Calculated properties

Na3Sr2UTe6 in C2/m by r2SCAN+rVV10 -> distance to the next valence band of its spin 0.00 eV
Mn9Al2Si8O24(OH)8 in P-1 by r2SCAN+U -> electron mass (at 18° from b) 0.47 m_e, electron mass (at 20° from the normal to the bc plane) 0.48 m_e, electron mass (at 18° from c) 0.50 m_e
Ba3AuIn3Ge2 in P-62m by DFT-r2SCAN -> energy of formation -0.60 eV per atom
Cu6Ag in Immm by DFT-r2SCAN -> resistivity times mean free path along worst axis 7.94 ×10⁻¹⁶ Ω m²